{"compound": "AlCaMgNaO₁₂Si₄", "space_group": "C2", "method": "r²SCAN", "ρ [g/cm3]": 3.31, "E_hull (compound itself excluded from the hull) [meV per atom]": 3, "cohesive energy [eV atom⁻¹]": 6.16}
{"compound": "hafnium vanadium oxide (HfV₂O₅)", "space_group": "P2₁/c", "method": "r²SCAN+U", "volume [Å3/atom]": 11}
{"compound": "GeTaS4", "space_group": "Amm2", "method": "r²SCAN+rVV10", "volume [Å3/atom]": 22}
{"compound": "scandium tantalum nitride (ScTa₃N₆)", "space_group": "Pmn2₁", "method": "r²SCAN", "theoretical band gap Eg [eV]": 1.8}